V_O–2H complex near the Al2O3/Ga-terminated GaAs(001) interface, 0.1 Å into the amorphous Al2O3 from interface 1, the upper cation-terminated (001) face of GaAs against Al2O3 by DFT-r2SCAN (remark: one site in one model; one charge is only metastable; includes a wider rearrangement of the stack; the same calculation in HSE06 missed its lab check) → +2/+1 CTL relative to the GaAs VBM 1.44 eV, +1/0 CTL relative to the GaAs VBM -0.12 eV, 0/-2 CTL relative to the GaAs VBM 1.09 eV
substitutional Ga on the As site near the interface of HfO2 on GaAs(110), distance into GaAs from interface 1 of 5.2 Å, interface 1 being the upper (110) face of GaAs against HfO2, neighbours 4 Ga by DFT-r2SCAN (remark: one site in one model; one charge is only metastable; its depth differs with its charge; the same calculation in HSE06 missed its lab check) → +2/+1 CTL relative to the GaAs VBM -0.35 eV